Calculated properties

Within Meep, on r²SCAN, Sc5N4 in R-3m is found to have a wire-grid extinction ratio at 365 nm of 12.1 dB and a wire-grid transmittance at 365 nm of 76 %.
K2Zn3S4 (potassium zinc sulfide) in No. 13 was studied in r²SCAN, where its volume equals 22.8 Å³/atom.
Within r²SCAN, Gd2S3-type Sc2O3 (spin-restricted) is found to have a density of 4.43 g/cm³ and a cohesive energy of 7.01 eV/atom. In the lab, Sc2O3 (Ia-3) shows a cohesive energy of 7.07 eV per atom (heats of formation). In the lab, Sc2O3 (cubic, Ia-3) shows a density of 3860 kg/m³.
BeAl2S4 (beryllium aluminum sulfide) in No. 121 was studied in AMSET without the carriers' screening of phonons (r²SCAN's bands fitted to HSE06's, with spin-orbit coupling), where its share of polar phonons in the pure crystal's scattering of holes at 600 K equals 87 %, its ratio of the best axis's peak power factor with holes at 600 K by AMSET to the worst axis's at that doping equals 1.1, its peak power factor with holes at 600 K by AMSET along the best axis equals 9.5 μW/(cm K²), its conductivity with 10¹⁹ holes per cm³ at 600 K by AMSET equals 2 S/cm and its mobility with 10¹⁹ holes per cm³ at 600 K by AMSET equals 1 cm²/(V s).
stillwellite-type BaBAsO5 was studied in HSE06, where its net magnetic moment equals 0.00 μB/atom.
Within r²SCAN, TiNb4Se2S2 in C2/m is found to have a bulk modulus of 126 GPa.
Within r²SCAN+U+rVV10, CaNiF6 (calcium nickel fluoride) in No. 148 is found to have a calculated band gap of 2.69 eV.
Mn5V4O12 (manganese vanadium oxide) in No. 15 was studied in HSE06, on the structure from r²SCAN+U, where its electronic permittivity equals 5.15.
Within an optimally tuned hybrid with spin-orbit coupling, CdBeSe2 (cadmium beryllium selenide) in No. 33 is found to have a calculated band gap of 3.30 eV.
Within r²SCAN, AuSb (gold antimonide) in No. 225 is found to have a bulk modulus of 94 GPa.
Within r²SCAN+rVV10, the (101) surface of KBaCu2Te4 (potassium barium copper telluride) in No. 107 is found to have a surface energy of 0.45 J/m2.
Zn2PN3 in Cmc21 was studied in r²SCAN, of the electrons alone, at long wavelengths, where its birefringence equals 0.014 and its refractive index equals 2.241.
MgGeAs2 in I-42d was studied in HSE06, where its volume equals 24.7 Å³/atom.
Al2GeTe in No. 122 was studied in AMSET without the carriers' screening of phonons (r²SCAN's bands fitted to HSE06's, with spin-orbit coupling), where its share of polar phonons in the pure crystal's scattering of holes at 900 K equals 84 %, its ratio of the best axis's peak power factor with holes at 900 K by AMSET to the worst axis's at that doping equals 1.1, its peak power factor with holes at 900 K by AMSET along the best axis equals 42.6 μW/(cm K²), its conductivity with 10¹⁹ holes per cm³ at 900 K by AMSET equals 48 S/cm and its mobility with 10¹⁹ holes per cm³ at 900 K by AMSET equals 30 cm²/(V s).
wurtzite MgTe in No. 186 was studied in r²SCAN, where its lattice thermal conductivity in its best direction at 300 K by the Boltzmann equation in r2SCAN equals 18.44 W/(m K).
Na2SiO3 in Cmc21 was studied in HSE06, where its calculated least direct gap equals 6.12 eV.